Relaxed structures from a DFT study of P on B's site at the B core of the 30° Shockley partial in BAs (F-43m)

They can include metastable forms and reference structures, such as a clean host or a free molecule. Learned potentials proposed many of the starting structures, and made any amorphous part.

The defect in the dipole's cell (As288B287P, charge +1, net moment 1 μB), relaxed in r2SCAN:
576
Lattice="18.0959 -16.6167 0.8433 17.1672 16.6167 -0.6945 0 0 13.5337" pbc="T T T"
As 10.556 7.955 -0.273
B 12.534 8.632 -0.164
B 24.258 8.636 -0.209
B 14.578 3.105 -0.059
B 20.44 3.109 -0.051
As 14.529 5.176 -0.114
As 20.397 5.177 -0.093
B 16.485 5.864 -0.091
B 22.335 5.875 -0.138
As 16.47 7.935 -0.1
As 22.319 7.936 -0.144
B 18.425 8.623 -0.096
As 12.565 10.715 -0.136
As 18.434 10.694 -0.069
B 14.542 11.395 -0.073
B 20.384 11.382 -0.09
As 18.505 2.413 -0.024
As 14.61 13.469 0.007
As 20.413 13.453 -0.034
B 16.575 14.17 0.019
B 12.799 0.334 0.074
As 10.906 -0.386 0.151
As 26.387 -3.062 0.256
B 10.94 -2.471 0.256
B 9.053 -5.303 0.404
B 26.633 -5.147 0.43
As 9.055 -3.282 0.399
As 7.092 -5.938 0.502
B 5.184 -2.473 0.612
As 5.232 -0.371 0.746
B 3.35 0.354 0.833
P 28.648 -2.434 0.9
As 34.788 -0.353 0.982
B 32.872 0.357 1.034
As 3.551 2.437 1.01
B 5.556 3.115 1.083
As 28.878 -0.141 1.206
As 5.597 5.194 1.154
B 29.116 3.187 1.306
As 29.139 5.238 1.328
B 7.584 5.861 1.315
B 25.249 5.912 1.446
B 9.572 8.681 1.376
As 9.649 2.367 1.497
As 27.173 2.542 1.493
As 11.566 5.173 1.492
As 23.319 5.194 1.54
As 13.524 7.941 1.544
As 25.239 7.96 1.453
As 21.429 2.421 1.64
B 11.608 3.093 1.562
B 23.355 3.127 1.579
As 17.47 5.173 1.61
B 13.532 5.864 1.558
B 19.417 5.864 1.599
As 19.399 7.931 1.591
B 15.49 8.627 1.589
B 21.345 8.62 1.56
As 15.51 10.701 1.621
As 21.346 10.682 1.581
B 17.471 11.393 1.635
As 8.097 -0.564 1.748
As 25.383 -0.29 1.731
B 21.523 0.35 1.718
As 15.574 2.412 1.659
B 17.518 3.104 1.656
As 17.52 13.467 1.703
B 19.473 14.163 1.686
As 13.745 -0.361 1.8
As 19.591 -0.349 1.753
B 9.906 0.315 1.808
B 15.674 0.341 1.766
As 15.799 -14.168 1.862
B 17.757 -13.472 1.85
As 17.799 -11.4 1.909
B 19.761 -10.712 1.924
As 19.775 -8.638 1.946
B 15.864 -7.945 1.945
As 15.846 -5.877 1.932
B 17.791 -5.185 1.917
As 11.912 -3.144 1.95
As 17.742 -3.114 1.866
As 23.622 -3.094 1.945
B 13.835 -2.433 1.883
B 19.683 -2.42 1.859
B 13.916 -10.697 1.962
As 13.918 -8.635 1.978
B 21.738 -7.951 1.985
As 21.725 -5.873 1.964
B 11.944 -5.211 1.991
B 23.686 -5.173 2.022
B 25.561 -2.355 1.971
As 25.696 -8.652 2.13
B 10.022 -7.981 2.081
As 10.015 -5.932 2.087
B 8.073 -2.57 2.081
As 27.681 -5.821 2.188
B 6.122 -5.255 2.218
B 27.139 0.59 2.2
As 6.135 -3.202 2.255
B 29.702 -5.208 2.402
B 6.351 0.318 2.414
As 2.394 -0.359 2.51
B 31.846 -2.427 2.594
B 0.477 0.353 2.562
As 29.932 -3.153 2.662
As 31.939 -0.342 2.726
B 30.063 0.373 2.83
As 6.558 2.388 2.768
As 30.093 2.475 2.946
B 28.167 5.923 3.042
B 8.579 3.032 3.092
B 26.202 3.292 3.15
As 8.58 5.142 3.053
As 26.205 5.295 3.137
B 10.555 5.859 3.145
As 10.556 7.96 3.11
B 22.342 5.873 3.245
As 22.322 7.935 3.238
B 12.538 8.625 3.226
B 24.266 8.626 3.175
As 12.619 2.403 3.303
As 24.32 2.459 3.275
B 14.572 3.102 3.326
B 20.447 3.107 3.332
As 14.526 5.174 3.271
As 20.402 5.176 3.289
B 16.483 5.863 3.293
As 16.47 7.934 3.284
B 18.425 8.624 3.288
As 12.568 10.704 3.266
As 18.438 10.696 3.315
B 14.546 11.395 3.323
B 20.39 11.385 3.293
As 20.428 13.458 3.349
As 22.467 -0.335 3.447
B 18.608 0.343 3.439
B 24.354 0.369 3.379
As 18.512 2.413 3.358
As 14.646 13.471 3.433
B 16.594 14.17 3.432
As 18.709 -14.173 3.531
B 16.755 -2.423 3.546
As 16.676 -0.351 3.462
B 12.739 0.333 3.479
B 14.861 -13.457 3.584
B 20.684 -13.475 3.553
As 14.884 -11.39 3.634
As 20.735 -11.402 3.617
B 16.834 -10.704 3.612
As 16.841 -8.634 3.633
B 18.794 -7.946 3.634
As 18.777 -5.875 3.619
B 14.866 -5.19 3.624
B 20.73 -5.184 3.636
As 14.822 -3.122 3.576
As 20.677 -3.113 3.578
B 10.925 -2.459 3.643
B 22.619 -2.405 3.597
As 10.809 -0.393 3.555
B 22.712 -10.72 3.676
As 11.003 -8.65 3.748
As 22.732 -8.636 3.693
B 12.943 -7.951 3.682
As 12.929 -5.889 3.671
As 24.711 -5.849 3.746
As 26.723 -3.027 3.742
B 24.708 -7.946 3.787
B 9.028 -5.239 3.793
B 26.692 -5.128 3.835
As 9.016 -3.172 3.791
As 7.091 -5.934 3.886
B 5.214 -2.477 3.994
B 27.224 0.568 4.013
As 5.348 -0.39 4.104
B 28.774 -2.38 4.184
B 3.421 0.344 4.189
As 34.771 -0.352 4.399
As 28.992 -0.306 4.444
As 3.564 2.431 4.385
B 32.85 0.361 4.456
B 5.562 3.108 4.455
As 5.601 5.19 4.532
As 27.213 2.519 4.725
B 29.133 3.199 4.66
As 29.145 5.243 4.703
B 7.584 5.857 4.696
B 9.567 8.667 4.767
As 9.622 2.357 4.887
B 11.595 3.084 4.946
As 11.559 5.167 4.877
As 23.317 5.196 4.933
B 13.529 5.858 4.944
B 25.247 5.916 4.86
As 13.524 7.934 4.93
As 25.238 7.963 4.857
B 21.344 8.618 4.943
As 25.517 -0.278 4.998
As 15.576 2.412 5.038
As 21.425 2.422 5.033
B 17.519 3.104 5.037
B 23.35 3.13 4.971
As 17.471 5.173 4.992
B 19.417 5.863 4.981
As 19.399 7.93 4.974
B 15.49 8.622 4.974
As 15.513 10.696 5.007
As 21.344 10.679 4.967
B 17.476 11.39 5.021
B 15.684 0.342 5.134
B 21.506 0.351 5.127
As 17.538 13.463 5.094
B 19.487 14.162 5.073
B 17.755 -13.469 5.242
B 19.681 -2.42 5.246
As 13.762 -0.36 5.164
As 19.582 -0.349 5.155
B 9.797 0.302 5.246
As 15.797 -14.166 5.259
As 17.799 -11.398 5.295
B 13.919 -10.693 5.343
B 19.762 -10.708 5.309
As 19.779 -8.633 5.33
B 15.865 -7.943 5.329
As 15.846 -5.876 5.316
As 21.737 -5.865 5.345
B 17.79 -5.184 5.301
As 11.915 -3.145 5.325
As 17.74 -3.114 5.252
As 23.679 -3.079 5.316
B 13.837 -2.432 5.26
B 25.654 -2.34 5.338
As 13.92 -8.633 5.362
B 21.744 -7.944 5.369
B 11.946 -5.212 5.369
B 23.705 -5.162 5.4
As 25.696 -8.657 5.514
B 10.022 -7.982 5.454
As 10.017 -5.934 5.451
B 8.047 -2.563 5.549
As 27.678 -5.847 5.583
B 6.117 -5.261 5.606
As 6.121 -3.211 5.656
B 29.665 -5.19 5.776
As 29.716 -3.104 5.886
B 31.717 -2.429 5.945
As 8.037 -0.559 5.913
As 2.427 -0.36 5.873
B 6.237 0.336 5.855
B 0.511 0.354 5.93
As 31.819 -0.337 6.128
B 29.867 0.39 6.219
As 6.532 2.398 6.163
As 30.036 2.47 6.33
As 8.574 5.142 6.439
B 28.172 5.911 6.423
B 8.569 3.035 6.479
B 26.266 3.118 6.516
As 26.24 5.201 6.512
B 10.553 5.854 6.531
As 10.554 7.951 6.495
As 24.344 2.442 6.649
B 22.335 5.876 6.629
As 22.319 7.936 6.622
B 12.532 8.631 6.602
B 24.258 8.637 6.559
As 12.553 10.715 6.628
B 24.505 0.383 6.726
As 12.628 2.404 6.681
As 18.504 2.413 6.742
B 14.578 3.104 6.708
B 20.439 3.111 6.715
As 14.529 5.174 6.654
As 20.396 5.178 6.673
B 16.485 5.862 6.677
As 16.47 7.933 6.669
B 18.425 8.622 6.673
As 18.436 10.692 6.701
B 14.531 11.397 6.694
B 20.386 11.381 6.679
As 20.419 13.453 6.739
As 16.656 -0.352 6.848
As 22.551 -0.336 6.806
B 12.798 0.334 6.841
B 18.585 0.343 6.824
As 14.587 13.472 6.774
B 16.562 14.169 6.792
As 18.72 -14.173 6.912
B 20.692 -13.476 6.931
B 16.745 -2.423 6.928
As 10.906 -0.386 6.917
B 14.83 -13.467 6.971
As 14.873 -11.396 7.019
As 20.739 -11.403 6.997
B 16.828 -10.707 6.996
As 16.84 -8.636 7.016
B 18.794 -7.945 7.017
As 18.78 -5.873 7
B 14.86 -5.19 7.007
B 20.736 -5.181 7.016
As 14.814 -3.121 6.959
As 20.692 -3.108 6.952
B 10.94 -2.471 7.022
B 22.649 -2.405 6.964
B 22.714 -10.724 7.058
As 10.997 -8.65 7.132
As 22.733 -8.639 7.076
B 12.939 -7.954 7.066
As 12.922 -5.89 7.055
As 24.707 -5.851 7.131
B 24.706 -7.949 7.17
B 9.053 -5.303 7.171
B 26.681 -5.127 7.221
As 9.055 -3.283 7.166
As 26.686 -3.015 7.158
As 7.093 -5.937 7.269
B 5.187 -2.474 7.383
As 5.233 -0.371 7.514
B 28.706 -2.37 7.557
B 3.351 0.354 7.602
As 34.783 -0.353 7.751
B 32.865 0.356 7.801
As 3.551 2.437 7.778
As 28.856 -0.294 7.936
B 5.555 3.113 7.85
As 5.596 5.191 7.921
B 29.113 3.185 8.07
As 29.138 5.234 8.095
B 7.581 5.856 8.082
B 9.565 8.66 8.149
B 25.249 5.912 8.213
As 25.239 7.959 8.221
As 9.649 2.366 8.264
As 27.179 2.522 8.257
B 11.608 3.092 8.328
B 23.353 3.13 8.343
As 11.565 5.17 8.259
As 23.318 5.195 8.306
B 13.531 5.862 8.325
As 13.521 7.939 8.308
B 21.346 8.619 8.328
As 21.348 10.681 8.349
As 15.573 2.411 8.426
As 21.427 2.422 8.405
B 17.517 3.103 8.423
As 17.47 5.173 8.377
B 19.417 5.863 8.366
As 19.4 7.93 8.359
B 15.487 8.626 8.355
As 15.503 10.701 8.384
B 17.466 11.392 8.402
As 8.098 -0.564 8.516
As 19.588 -0.349 8.515
As 25.389 -0.29 8.504
B 15.674 0.341 8.532
B 21.519 0.352 8.48
As 17.511 13.466 8.468
B 19.468 14.163 8.455
As 15.797 -14.17 8.63
B 17.754 -13.472 8.618
As 17.736 -3.115 8.626
B 13.834 -2.432 8.649
B 19.674 -2.421 8.614
As 13.745 -0.361 8.567
B 9.906 0.314 8.575
As 17.799 -11.401 8.676
B 13.913 -10.698 8.729
B 19.761 -10.712 8.69
As 13.917 -8.636 8.745
As 19.776 -8.637 8.712
B 15.862 -7.945 8.711
As 15.844 -5.878 8.697
As 21.728 -5.872 8.728
B 17.788 -5.185 8.681
As 11.912 -3.144 8.716
As 23.647 -3.093 8.705
B 25.602 -2.354 8.748
B 10.022 -7.981 8.848
B 21.74 -7.95 8.751
B 11.944 -5.211 8.758
B 23.69 -5.172 8.784
B 8.075 -2.57 8.85
As 25.692 -8.661 8.898
As 10.015 -5.932 8.855
B 27.161 0.567 8.94
As 27.673 -5.856 8.961
B 6.123 -5.255 8.986
As 6.138 -3.203 9.024
B 29.661 -5.198 9.148
As 29.705 -3.118 9.227
B 6.352 0.317 9.181
B 31.714 -2.439 9.314
As 2.391 -0.36 9.277
B 0.473 0.352 9.327
As 31.907 -0.354 9.477
As 6.558 2.386 9.535
B 30.028 0.348 9.557
As 30.08 2.453 9.702
As 8.578 5.138 9.82
B 28.165 5.922 9.806
B 8.579 3.029 9.859
B 26.202 3.284 9.907
As 26.204 5.289 9.901
B 10.554 5.852 9.914
As 10.552 7.949 9.878
B 24.267 8.626 9.942
As 24.315 2.462 10.036
As 14.526 5.174 10.037
B 22.342 5.873 10.011
As 16.469 7.935 10.05
As 22.322 7.935 10.006
B 12.53 8.625 9.985
As 12.551 10.707 10.003
B 24.339 0.375 10.135
As 12.619 2.402 10.07
As 18.511 2.413 10.125
B 14.572 3.102 10.094
B 20.446 3.108 10.097
As 20.402 5.176 10.056
B 16.483 5.863 10.06
B 18.425 8.624 10.054
As 18.436 10.695 10.08
B 14.527 11.394 10.081
B 20.389 11.385 10.059
As 20.427 13.458 10.114
As 16.675 -0.352 10.228
As 22.455 -0.335 10.206
B 12.74 0.333 10.246
B 18.607 0.343 10.203
As 14.582 13.471 10.152
B 16.554 14.169 10.178
As 18.707 -14.175 10.297
B 14.849 -13.465 10.348
B 20.682 -13.476 10.319
As 14.821 -3.122 10.342
As 20.656 -3.115 10.326
B 16.754 -2.423 10.31
B 22.584 -2.408 10.33
As 10.809 -0.393 10.323
As 14.879 -11.396 10.4
As 20.733 -11.404 10.383
B 16.829 -10.707 10.378
B 22.709 -10.724 10.443
As 16.838 -8.637 10.398
B 12.942 -7.951 10.449
B 18.79 -7.949 10.399
As 12.929 -5.89 10.438
As 18.772 -5.878 10.382
B 14.865 -5.19 10.39
B 20.722 -5.187 10.396
B 10.927 -2.459 10.411
As 11.003 -8.651 10.515
As 22.727 -8.641 10.46
As 24.697 -5.859 10.511
As 26.663 -3.036 10.524
B 24.701 -7.954 10.553
B 9.029 -5.239 10.56
B 26.673 -5.14 10.596
As 9.018 -3.172 10.559
As 7.092 -5.934 10.654
B 5.213 -2.478 10.76
B 27.212 0.557 10.766
B 28.703 -2.388 10.903
As 5.347 -0.39 10.871
B 3.42 0.343 10.954
As 34.758 -0.354 11.158
As 28.972 -0.319 11.194
B 32.835 0.353 11.208
As 3.563 2.429 11.152
B 5.561 3.106 11.222
As 5.598 5.187 11.299
B 29.127 3.191 11.415
As 27.204 2.509 11.487
As 29.142 5.238 11.467
B 7.582 5.853 11.463
B 9.562 8.658 11.534
As 11.559 5.166 11.645
B 25.247 5.914 11.624
As 25.239 7.961 11.623
As 9.623 2.356 11.654
B 11.595 3.083 11.714
B 23.347 3.131 11.735
As 23.316 5.196 11.699
B 13.528 5.86 11.709
B 19.417 5.863 11.748
As 13.521 7.938 11.693
As 19.398 7.93 11.74
B 15.488 8.624 11.738
B 21.344 8.618 11.71
As 21.343 10.679 11.733
As 25.483 -0.277 11.75
As 15.577 2.412 11.806
As 21.423 2.422 11.799
B 17.519 3.104 11.804
As 17.471 5.173 11.759
As 15.508 10.699 11.765
B 17.471 11.391 11.782
As 17.521 13.464 11.844
B 19.477 14.162 11.83
As 13.763 -0.36 11.931
As 19.578 -0.349 11.921
B 15.685 0.341 11.902
B 21.501 0.351 11.89
As 15.789 -14.172 12.019
B 17.75 -13.473 12.006
As 17.737 -3.115 12.016
As 23.584 -3.092 12.046
B 13.839 -2.433 12.028
B 19.675 -2.421 12.007
B 25.501 -2.348 12.033
B 9.797 0.302 12.013
As 17.795 -11.402 12.061
B 13.916 -10.696 12.108
B 19.757 -10.712 12.075
As 13.918 -8.635 12.128
As 19.771 -8.639 12.096
B 21.735 -7.953 12.134
B 15.863 -7.945 12.096
As 15.844 -5.878 12.083
As 21.718 -5.875 12.108
B 11.947 -5.212 12.136
B 17.788 -5.186 12.067
As 11.917 -3.145 12.093
B 10.023 -7.983 12.22
As 10.018 -5.935 12.219
B 23.675 -5.175 12.156
As 25.689 -8.664 12.28
As 27.659 -5.859 12.341
B 8.047 -2.563 12.316
B 6.117 -5.261 12.372
As 6.121 -3.211 12.422
B 29.656 -5.23 12.537
As 29.752 -3.159 12.525
As 2.423 -0.36 12.636
B 6.237 0.336 12.622
B 31.722 -2.43 12.711
As 8.037 -0.559 12.68
B 0.506 0.352 12.69
As 31.819 -0.339 12.893
As 6.532 2.399 12.93
B 29.874 0.391 12.959
As 30.037 2.479 13.087
B 8.569 3.036 13.247
As 8.575 5.143 13.206
B 28.172 5.908 13.188
B 26.262 3.117 13.277
As 26.239 5.201 13.277
B 10.554 5.856 13.299
As 12.629 2.404 13.449
As 24.34 2.442 13.414
B 24.495 0.383 13.489
As 16.657 -0.353 13.616
As 22.541 -0.337 13.572
B 18.586 0.342 13.593
As 18.717 -14.175 13.676
B 14.832 -13.468 13.735
B 20.69 -13.479 13.697
As 14.816 -3.121 13.728
As 20.675 -3.109 13.72
B 16.749 -2.424 13.697
B 22.62 -2.407 13.728
As 14.873 -11.396 13.784
As 20.735 -11.407 13.763
B 16.827 -10.709 13.763
B 22.71 -10.73 13.824
As 16.838 -8.637 13.783
As 22.723 -8.648 13.842
B 12.94 -7.954 13.832
B 18.792 -7.948 13.784
As 12.923 -5.891 13.822
As 18.776 -5.875 13.768
B 14.861 -5.191 13.775
B 20.73 -5.183 13.783
As 10.997 -8.651 13.898
B 24.693 -7.963 13.935
As 24.673 -5.871 13.892
